First-principles data

| formula | symmetry | case | method | remark | result | experiment |
|---|---|---|---|---|---|---|
| Ti2NbCo6Pt3 | #6 | Fe on the Pt site (next to 8 Co, 2 Nb and 2 Ti), 1 of 6 replaced | HSE12s | - | density of states within about 0.4 eV of the Fermi level 0.436 states/eV per atom; spin polarisation near the Fermi level 13.47 %; net spin moment of the cell 18.32 μB; largest spin moment on one atom 3.127 μB | - |
| TiMnS4 | #10 | free-standing 2D crystal, 1 layer thick | hybrid DFT (HSE06) | doubtful: it includes the strain energy of another functional's geometry | energy of formation -1.00 eV per atom | - |
| CaLa4Au5 | - | (110)-oriented film, approx. thickness: 10 Å, orientation: {110} (parent cubic basis) | vdW-DF3-opt2 | - | density of states within about 0.2 eV of the Fermi level 0.854 states/eV per atom | - |
| ordered In0.875Al0.125As | #160 | neutral vacancy on the As sublattice (site 4 of 8), 48-atom simulation cell | DFT-LDA | doubtful | net spin moment of the cell 0.315 μB; largest spin moment on one atom 0.052 μB | - |
| SrCaSb (100) surface | #139 | 12.1 Å thick film | MACE-MPA-0 (machine-learned potential) | - | surface energy 0.55 J/m² | - |
| TaNb2Fe8Al | #156 | neutral Al-on-Fe antisite defect (site 4 of 4), 36-atom simulation cell | DFT (r2SCAN) | - | density of states within about 0.4 eV of the Fermi level 0.763 states/eV per atom; spin polarisation near the Fermi level 15.92 %; net spin moment of the cell 45.02 μB; largest spin moment on one atom 2.479 μB | - |
| Nb4CoAs | #124 | - | DFT (PBEsol) | - | lowest optical phonon at the zone centre (negative if imaginary) 109.6 cm⁻¹ | - |
| AgAuCl4 | - | Pb substituting for Ag in a sheet, 1 in 6 | hybrid DFT (HSE06) | - | work function 5.82 eV | - |
| Bi3SbGa2Te9 | #8 | free-standing 2D crystal, 1 layer thick | r2SCAN+rVV10 | - | energy of formation -0.15 eV per atom | - |
| NbWB | #11 | - | DFT (r2SCAN) | - | lattice constant a 3.260 Å; lattice constant b 3.179 Å; lattice constant c 7.657 Å; density 12.32 g/cm³; mean distance to the nearest neighbour 2.260 Å; mean distance from W to its 9 nearest neighbours 2.751 Å | - |
| ordered WS1.5Te0.5 | - | Nb on the W site (next to 5 S and 1 Te) in a sheet, 1 of 12 replaced | DFT (PBEsol) | - | substitution energy -0.65 eV | - |
| Cu7Al | #225 | neutral vacancy on the Cu sublattice (next to 12 Cu), supercell of 32 atoms, under aluminum-rich conditions | r2SCAN+D3(BJ) | - | defect formation energy 1.08 eV | - |
| SrZrGe2O7 | #5 | Sb on the Ge site, 1 of 6 replaced | DFT (r2SCAN) | - | net spin moment of the cell 1 μB; largest spin moment on one atom 0.185 μB | - |
| La2Pt3HfGe4 | #21 | Sb on the Ge site (site 1 of 3), 1 of 12 replaced | DFT (r2SCAN) | - | substitution energy 0.57 eV | - |
| PbO2 (100) surface | #62 | 16.3 Å thick film | WC | - | computed band gap 0.00 eV | bulk PbO2 (β, P42/mnm): optical gap 1.7 eV |
| Y6Au4AlGa | #139 | - | mBEEF | - | volume 23.1 Å³ per atom | - |